According to r2SCAN+rVV10, the reaction Si-O + HF → Si-F + H-O of one molecule with one Si-O bond in densified amorphous SiO2 (at one 1.63 Å bond picked as typical, with the attacked Si bonded to 4 O, and the leaving O to 2 Si at an angle of 131° to the bond) (remark: not checked against measurements; the glass is a bond-switching model) has an energy of the unreacted molecule adjacent to the bond vs. the isolated molecule and guest-free glass of -0.41 eV.
According to rev-vdW-DF2 on r2SCAN+rVV10 geometries, the reaction Ta-O + H2O → Ta-OH + H-O of one molecule with one Ta-O bond in non-crystalline Ta2O5 (site selected for a low-lying product state, Ta–O distance 1.92 Å, first shell of 6 O for the attacked Ta and 2 Ta for the leaving O, Ta–O–Ta = 143°) (remark: not checked against measurements; a learned potential made the glass; other bonds change too; the search is unsure in glasses with a metal) has an energy of the unreacted molecule adjacent to the bond vs. the isolated molecule and guest-free glass of -0.74 eV.
According to r2SCAN+rVV10, the reaction Si-Si + H2O → Si-OH + H-Si of one molecule with one Si-Si bond in a-SiO_x with x = 1.5 (simulation cell: Si44O66) (at one 2.41 Å bond picked for a low transition state, with the attacked Si bonded to 2 O and 2 Si, and the leaving Si to 4 Si at angles of 97°, 118° and 121° to the bond) (remark: not checked against measurements; the glass is a bond-switching model) has an energy of the unreacted molecule adjacent to the bond vs. the isolated molecule and guest-free glass of -0.10 eV.
According to rev-vdW-DF2 on r2SCAN+rVV10 geometries, the reaction Mg-O + H2O → Mg-OH + H-O of one molecule with one Mg-O bond in non-crystalline CaMgSi2O6 (at one 1.97 Å bond picked as typical, with the attacked Mg bonded to 6 O, and the leaving O to 1 Si, 1 Mg and 1 Ca at angles of 101° and 129° to the bond) (remark: not checked against measurements; a learned potential made the glass; other bonds change too; the search is unsure in glasses with a metal) has an energy of the unreacted molecule adjacent to the bond vs. the isolated molecule and guest-free glass of -0.85 eV.
At the r2SCAN on r2SCAN+rVV10 geometries level, the reaction Si-OH + H2 → Si-H + H2O of one molecule with one Si-OH bond in amorphous SiO2 (OH/Si = 1/6, modeled as Si36O75H6) (local environment of one typical 1.62 Å bond: 4 O around the attacked Si, 1 H and 1 Si on the leaving O, whose remaining bond makes 124° with that bond) (remark: not checked against measurements; the glass is a bond-switching model) shows an energy of the unreacted molecule adjacent to the bond vs. the isolated molecule and guest-free glass of 0.13 eV.
According to r2SCAN+rVV10, the reaction Si-O + H2O → Si-OH + H-O of one molecule with one Si-O bond in organosilicate glass (SiCOH) in porous form (methyl:Si = 2:3, cell formula Si27C18O45H54) (one representative site, d(Si–O) = 1.63 Å, ∠Si–O–Si = 133°, attacked Si bound to 3 O + 1 C, leaving O to 2 Si) (remark: not checked against measurements; the glass is a bond-switching model) has an energy of the unreacted molecule adjacent to the bond vs. the isolated molecule and guest-free glass of -0.37 eV.
At the r2SCAN on r2SCAN+rVV10 geometries level, the reaction Si-C + HF → Si-F + H-C of one molecule with one Si-C bond in amorphous silicon oxycarbide with 9% C and no H (modelled as Si42C10O64) (at one 1.98 Å bond picked for a low product, with the attacked Si bonded to 3 O and 1 C, and the leaving C to 4 Si at angles of 108°, 108° and 120° to the bond) (remark: not checked against measurements; the glass is a bond-switching model) shows an energy of the unreacted molecule adjacent to the bond vs. the isolated molecule and guest-free glass of -0.48 eV.
At the PBE0-D3(BJ) on r2SCAN+rVV10 geometries level, the reaction Si-C + H2 → Si-H + H-C of one molecule with one Si-C bond in Si32C16O48H32 model of organosilicate glass (SiCOH) in which one bridge in four is CH2 (one bond chosen as representative, 1.88 Å long, coordination 2 O + 2 C at the attacked Si and 2 H + 2 Si at the leaving C, angles to the bond at that C 107°, 108°, 118°) (remark: not checked against measurements; the glass is a bond-switching model) shows an energy of the unreacted molecule adjacent to the bond vs. the isolated molecule and guest-free glass of -0.13 eV.
At the PBE0-D3(BJ) on r2SCAN+rVV10 geometries level, the reaction Si-N + HCl → Si-Cl + H-N of one molecule with one Si-N bond in amorphous SiOCN with 11% H (modelled as Si40O40N18C10H14) (at one 1.75 Å bond picked for a low product, with the attacked Si bonded to 2 O and 2 N, and the leaving N to 3 Si at angles of 125° and 126° to the bond) (remark: not checked against measurements; the glass is a bond-switching model) shows an energy of the unreacted molecule adjacent to the bond vs. the isolated molecule and guest-free glass of -0.52 eV.
According to PBE0-D3(BJ) on r2SCAN+rVV10 geometries, the reaction Si-CH3 + H2O → Si-OH + CH4 of one molecule with one Si-CH3 bond in hydrogenated amorphous silicon carbide (SiC:H) with 42% H (modelled as Si40C44H60) (at one 1.88 Å bond picked as typical, with the attacked Si bonded to 4 C, and the leaving C to 3 H and 1 Si at angles of 106°, 108° and 120° to the bond) (remark: not checked against measurements; the glass is a bond-switching model) has an energy of the unreacted molecule adjacent to the bond vs. the isolated molecule and guest-free glass of -0.21 eV.
At the r2SCAN+rVV10 level, the reaction Si-N + H2O → Si-OH + H-N of one molecule with one Si-N bond in non-crystalline Si2N2O (one bond selected for low ETS, r = 1.79 Å, CN(attacked Si) = 4 N, CN(leaving N) = 3 Si, θ(Si–N–Si) = 93° and 156° relative to the bond) (remark: not checked against measurements; a learned potential made the glass) shows an energy of the unreacted molecule adjacent to the bond vs. the isolated molecule and guest-free glass of -0.47 eV.
At the PBE0-D3(BJ) on r2SCAN+rVV10 geometries level, the reaction P-O + NH3 → P-NH2 + H-O of one molecule with one P-O bond in phosphosilicate glass (P/Si molar ratio 0.125, simulated as Si32P4O74) (for cleavage of one 1.58 Å bond selected for a low transition-state energy, where the attacked P has 4 O neighbors and the departing O has 2 P neighbors, with an P–O–P angle of 132°) (remark: not checked against measurements; the glass is a bond-switching model; other bonds change too) shows an energy of the unreacted molecule adjacent to the bond vs. the isolated molecule and guest-free glass of -0.73 eV.